First-principles data

compound  functional  remark  E<sub>ads</sub> (free-atom reference) after it has entered or rearranged the surface [eV]
isolated Ru adatom on Cu(100) whose top layer contains Au at a fraction of 1/4  r2SCAN+rVV10  this method missed its lab check on metal adatoms; the added element's arrangement is assumed; one such structure, met by chance  -4.564
one Ru atom coadsorbed with 0.25 monolayer of C on Co(0001)  RPBE  the same calculation in r2SCAN+rVV10 missed its lab check on metal adatoms; the added element's arrangement is assumed; one such structure, met by chance  -6.490
a single Co adatom on monolayer MoTe2  r2SCAN+rVV10  this method missed its lab check on metal adatoms; one such structure, met by chance  -3.435
isolated Ru adatom at the B-type step of Ru(0001), triangular microfacet, with every third step-edge site occupied by Bi  GGA-PBEsol  the same calculation in r2SCAN+rVV10 missed its lab check on metal adatoms; functionals disagree on its spin; the added element's arrangement is assumed; one such structure, met by chance  -7.685